Calculated properties

r2SCAN run on Pd4PtAu3 [I4/mmm] finished: real permittivity ε′ at 633 nm = -11, ε2 at 633 nm = 18
r2SCAN run on MnRhP [Pnma] finished: ΔEf = -0.75 eV/atom
r2SCAN run on Ti3Rh2Ga3 [P-62m] finished: mean Bader charge on titanium atoms = 1.41 e, mean Bader charge on rhodium atoms = -1.51 e, mean Bader charge on gallium atoms = -0.40 e
r2SCAN run on LaRhIn4 [Cmcm] finished: ΔEf = -0.63 eV/atom